DFT results

At the r2SCAN level, SrMg5Au2 (space group Immm) shows a main component Vzz of the EFG tensor at Au of -6.33 ×10²¹ V/m² and an EFG asymmetry parameter η at the Au site of 0.23.
At the r2SCAN level, Zn₂HfSc (space group P4/mmm) shows a main component Vzz of the EFG tensor at Sc of -1.15 ×10²¹ V/m², an EFG asymmetry parameter η at the Sc site of 0.01, a Sc NQR frequency ν_NQR (highest line) of 1.31 MHz, a main component Vzz of the EFG tensor at Hf of 5.47 ×10²¹ V/m² and an EFG asymmetry parameter η at the Hf site of 0.35.
According to r2SCAN, ZnAuYLa (space group P4mm) has a main component Vzz of the EFG tensor at Au of -10.3 ×10²¹ V/m², an EFG asymmetry parameter η at the Au site of 0.00, an Au NQCC (absolute value) of 137 MHz and an Au NQR frequency ν_NQR (highest line) of 68.4 MHz.
At the r2SCAN level, AuNb₂TiN (space group P4/mmm) shows a main component Vzz of the EFG tensor at Au of -6.42 ×10²¹ V/m², an EFG asymmetry parameter η at the Au site of 0.00, an Au NQCC (absolute value) of 84.9 MHz and an Au NQR frequency ν_NQR (highest line) of 42.5 MHz.
At the r2SCAN level, IrCaF₆ (space group R3̄) shows a main component Vzz of the EFG tensor at Ir of 46.0 ×10²¹ V/m² and an EFG asymmetry parameter η at the Ir site of 0.00.
At the r2SCAN+rVV10 level, AuAgSbTe₃ (space group P2₁/m) shows a main component Vzz of the EFG tensor at Au of -25.1 ×10²¹ V/m², an EFG asymmetry parameter η at the Au site of 0.90, an Au NQCC (absolute value) of 332 MHz and an Au NQR frequency ν_NQR (highest line) of 187 MHz.
According to r2SCAN, Cu₂PtNi₆ (space group C2/m) has a main component Vzz of the EFG tensor at Pt of 2.59 ×10²¹ V/m² and an EFG asymmetry parameter η at the Pt site of 0.86.
At the r2SCAN+rVV10 level, Ga₅AuTe₈ (space group P4̄2m) shows a main component Vzz of the EFG tensor at Au of -2.28 ×10²¹ V/m², an EFG asymmetry parameter η at the Au site of 0.00, an Au NQCC (absolute value) of 30.1 MHz and an Au NQR frequency ν_NQR (highest line) of 15.1 MHz.
According to r2SCAN+rVV10, C₁₈H₁₄HgN₄S₂ (space group P1̄) has a main component Vzz of the EFG tensor at Hg of -32.4 ×10²¹ V/m², an EFG asymmetry parameter η at the Hg site of 0.99, a Hg NQCC (absolute value) of 303 MHz and a Hg NQR frequency ν_NQR (highest line) of 174 MHz.
At the r2SCAN level, AuRhNi₂Sc₄ (space group R3̄m) shows a main component Vzz of the EFG tensor at Au of -1.50 ×10²¹ V/m², an EFG asymmetry parameter η at the Au site of 0.00, an Au NQCC (absolute value) of 19.8 MHz and an Au NQR frequency ν_NQR (highest line) of 9.92 MHz.
At the r2SCAN level, IrCo₃ (space group P6₃/mmc) shows a main component Vzz of the EFG tensor at Ir of 0.29 ×10²¹ V/m² and an EFG asymmetry parameter η at the Ir site of 0.00.
At the r2SCAN level, Al₂GaIr₂NiHf₃ (space group Amm2) shows a main component Vzz of the EFG tensor at Ir of 44.4 ×10²¹ V/m² and an EFG asymmetry parameter η at the Ir site of 0.22.
According to r2SCAN, IrMgLiO₄ (space group Imma) has a main component Vzz of the EFG tensor at Ir of -5.20 ×10²¹ V/m², an EFG asymmetry parameter η at the Ir site of 0.56, an Ir NQCC (absolute value) of 103 MHz and an Ir NQR frequency ν_NQR (highest line) of 53.9 MHz.
At the r2SCAN level, BiAuAs₂ (space group C2/m) shows a main component Vzz of the EFG tensor at Au of -18.6 ×10²¹ V/m², an EFG asymmetry parameter η at the Au site of 0.83, an Au NQCC (absolute value) of 247 MHz and an Au NQR frequency ν_NQR (highest line) of 137 MHz.
At the r2SCAN level, PdIr₂La₄ (space group C2/m) shows a main component Vzz of the EFG tensor at Ir of -22.9 ×10²¹ V/m², an EFG asymmetry parameter η at the Ir site of 0.20, an Ir NQCC (absolute value) of 452 MHz and an Ir NQR frequency ν_NQR (highest line) of 228 MHz.
According to r2SCAN, PdIrSr₄ (space group C2/c) has a main component Vzz of the EFG tensor at Ir of -19.5 ×10²¹ V/m², an EFG asymmetry parameter η at the Ir site of 0.34, an Ir NQCC (absolute value) of 385 MHz and an Ir NQR frequency ν_NQR (highest line) of 196 MHz.
According to r2SCAN, La2NiPt4Si3 (space group P-4m2) has a main component Vzz of the EFG tensor at Ni of 0.21 ×10²¹ V/m².
At the r2SCAN level, In₅Ir₂Zr₄ (space group P2/m) shows a main component Vzz of the EFG tensor at Ir of 32.5 ×10²¹ V/m², an EFG asymmetry parameter η at the Ir site of 0.43, an Ir NQCC (absolute value) of 641 MHz and an Ir NQR frequency ν_NQR (highest line) of 330 MHz.
According to r2SCAN, Au₂Pd₆Mn (space group P1̄) has a main component Vzz of the EFG tensor at Au of 4.92 ×10²¹ V/m² and an EFG asymmetry parameter η at the Au site of 0.38.
At the r2SCAN level, Zn₄AuNi (space group C2/m) shows a main component Vzz of the EFG tensor at Au of 12.0 ×10²¹ V/m², an EFG asymmetry parameter η at the Au site of 0.95, an Au NQCC (absolute value) of 159 MHz and an Au NQR frequency ν_NQR (highest line) of 90.8 MHz.
At the r2SCAN level, LaAuSn (space group P63mc) shows a main component Vzz of the EFG tensor at Au of 20.9 ×10²¹ V/m² and an EFG asymmetry parameter η at the Au site of 0.00.
According to r2SCAN, HgK₂Cl₂F₂ (space group Pbam) has a main component Vzz of the EFG tensor at Hg of -1.88 ×10²¹ V/m² and an EFG asymmetry parameter η at the Hg site of 0.10.
According to r2SCAN, In₃Au₂Sr₃ (space group Cmcm) has a main component Vzz of the EFG tensor at Au of 19.9 ×10²¹ V/m², an EFG asymmetry parameter η at the Au site of 0.12, an Au NQCC (absolute value) of 264 MHz and an Au NQR frequency ν_NQR (highest line) of 132 MHz.
At the r2SCAN level, PtNi₅Fe₄ (space group C2/m) shows a main component Vzz of the EFG tensor at Pt of 3.78 ×10²¹ V/m² and an EFG asymmetry parameter η at the Pt site of 0.22.